Computed values

When cubic Cs4AcPa3O12 (Im-3m, cubic) is calculated with DFT (r2SCAN), the electron occupation of the 6d subshell per protactinium atom is 1.7, the mean energy of the filled protactinium 6d states measured from the Fermi level is -2.52 eV, the electron occupation of the 5f subshell per protactinium atom is 1.6, the mean energy of the filled protactinium 5f states measured from the Fermi level is -1.33 eV, the electron occupation of the 2p subshell per oxygen atom is 4.7 and the mean energy of the filled oxygen 2p states measured from the Fermi level is -1.49 eV.
We ran DFT (r2SCAN) on orthorhombic Cs2Li3GaO4 (Ibam, orthorhombic) and found that its electron occupation of the 2p subshell per oxygen atom is 5.3 and its oxygen 2p band centre (filled states only, valence band top at zero) is -1.06 eV.
When orthorhombic RbIO2F2 (Pca21, orthorhombic) is calculated with DFT (r2SCAN), the electron occupation of the 4p subshell per rubidium atom is 6.0, the rubidium 4p band centre (filled states only, valence band top at zero) is -7.98 eV, the electron occupation of the 5p subshell per iodine atom is 2.1, the iodine 5p band centre (filled states only, valence band top at zero) is -4.78 eV, the electron occupation of the 2p subshell per oxygen atom is 4.9 and the oxygen 2p band centre (filled states only, valence band top at zero) is -1.64 eV.
When tetragonal Zr4IrAu (P4/mmm, tetragonal) is calculated with DFT (r2SCAN), the electron occupation of the 4d subshell per zirconium atom is 3.0, the mean energy of the filled zirconium 4d states measured from the Fermi level is -1.83 eV, the electron occupation of the 5d subshell per iridium atom is 8.0, the mean energy of the filled iridium 5d states measured from the Fermi level is -3.29 eV, the electron occupation of the 5d subshell per gold atom is 9.5 and the mean energy of the filled gold 5d states measured from the Fermi level is -5.22 eV.
When tetragonal La4Fe3Al16 (P4/mmm, tetragonal) is calculated with DFT (r2SCAN), the electron occupation of the 5d subshell per lanthanum atom is 2.8, the mean energy of the filled lanthanum 5d states measured from the Fermi level is -2.37 eV, the electron occupation of the 4f subshell per lanthanum atom is 0.1, the mean energy of the filled lanthanum 4f states measured from the Fermi level is -1.51 eV, the electron occupation of the 3d subshell per iron atom is 6.9 and the mean energy of the filled iron 3d states measured from the Fermi level is -2.23 eV.
When o-SiP2 (Pnma, orthorhombic) is calculated with r²SCAN+rVV10, the electron occupation of the 3p subshell per silicon atom is 2.5, the electron occupation of the 3p subshell per phosphorus atom is 3.5 and the phosphorus 3p band centre (filled states only, valence band top at zero) is -3.25 eV.
When tetragonal La2PdIn (P4/mmm, tetragonal) is calculated with DFT (r2SCAN), the electron occupation of the 5s subshell per indium atom is 1.2, the mean energy of the filled indium 5s states measured from the Fermi level is -5.26 eV, the electron occupation of the 5p subshell per indium atom is 2.0 and the mean energy of the filled indium 5p states measured from the Fermi level is -1.42 eV.
When monoclinic Bi4SnS7 (P21/m, monoclinic) is calculated with r²SCAN+rVV10, the electron occupation of the 6s subshell per bismuth atom is 1.9, the bismuth 6s band centre (filled states only, valence band top at zero) is -10.47 eV, the electron occupation of the 6p subshell per bismuth atom is 2.2, the electron occupation of the 5s subshell per tin atom is 1.9, the tin 5s band centre (filled states only, valence band top at zero) is -5.11 eV and the electron occupation of the 5p subshell per tin atom is 1.6.
We ran DFT (r2SCAN) on Mg6Ir3Zn (C2/m) and found that its electron occupation of the 5d subshell per iridium atom is 8.5, its mean energy of the filled iridium 5d states measured from the Fermi level is -2.85 eV, its electron occupation of the 3d subshell per zinc atom is 10 and its mean energy of the filled zinc 3d states measured from the Fermi level is -7.41 eV.
We ran r²SCAN+rVV10 on monoclinic Na2MnScTe4 (P2/m, monoclinic) and found that its electron occupation of the 3d subshell per manganese atom is 5.4, its mean energy of the filled manganese 3d states measured from the Fermi level is -3.42 eV, its electron occupation of the 3d subshell per scandium atom is 1.7, its electron occupation of the 5s subshell per tellurium atom is 1.8, its mean energy of the filled tellurium 5s states measured from the Fermi level is -10.77 eV and its electron occupation of the 5p subshell per tellurium atom is 4.9.
We ran DFT (r2SCAN) on tetragonal CuAgZn2 (P4/mmm, tetragonal) and found that its electron occupation of the 3d subshell per copper atom is 9.8, its mean energy of the filled copper 3d states measured from the Fermi level is -3.16 eV, its electron occupation of the 4d subshell per silver atom is 9.8, its mean energy of the filled silver 4d states measured from the Fermi level is -5.70 eV, its electron occupation of the 3d subshell per zinc atom is 10 and its mean energy of the filled zinc 3d states measured from the Fermi level is -7.83 eV.
When tetragonal IrCu4Zn5 (P4/mmm, tetragonal) is calculated with DFT (r2SCAN), the electron occupation of the 5d subshell per iridium atom is 8.5, the mean energy of the filled iridium 5d states measured from the Fermi level is -2.63 eV, the electron occupation of the 3d subshell per copper atom is 9.8, the mean energy of the filled copper 3d states measured from the Fermi level is -3.42 eV, the electron occupation of the 3d subshell per zinc atom is 10 and the mean energy of the filled zinc 3d states measured from the Fermi level is -7.64 eV.
We ran DFT (r2SCAN) on orthorhombic RuCuZn3 (Cmcm, orthorhombic) and found that its electron occupation of the 4d subshell per ruthenium atom is 8.1, its mean energy of the filled ruthenium 4d states measured from the Fermi level is -2.08 eV, its electron occupation of the 3d subshell per copper atom is 9.8, its mean energy of the filled copper 3d states measured from the Fermi level is -3.42 eV, its electron occupation of the 3d subshell per zinc atom is 10 and its mean energy of the filled zinc 3d states measured from the Fermi level is -7.63 eV.
We ran DFT (r2SCAN) on Sc6MnCo5 (Immm) and found that its electron occupation of the 3d subshell per scandium atom is 2.0, its mean energy of the filled scandium 3d states measured from the Fermi level is -1.65 eV, its electron occupation of the 3d subshell per manganese atom is 5.6, its mean energy of the filled manganese 3d states measured from the Fermi level is -3.01 eV, its electron occupation of the 3d subshell per cobalt atom is 7.9 and its mean energy of the filled cobalt 3d states measured from the Fermi level is -1.67 eV.
When orthorhombic K2MoOS3 (Pnma, orthorhombic) is calculated with r²SCAN+rVV10, the electron occupation of the 3p subshell per potassium atom is 6.0, the potassium 3p band centre (filled states only, valence band top at zero) is -12.67 eV, the electron occupation of the 4d subshell per molybdenum atom is 4.5, the molybdenum 4d band centre (filled states only, valence band top at zero) is -3.57 eV, the electron occupation of the 2p subshell per oxygen atom is 4.7 and the oxygen 2p band centre (filled states only, valence band top at zero) is -3.45 eV.
We ran r²SCAN+rVV10 on C19H11Cl2CuN3OS2 (P-1) and found that its electron occupation of the 3p subshell per chlorine atom is 5.7 and its chlorine 3p band centre (filled states only, valence band top at zero) is -1.29 eV.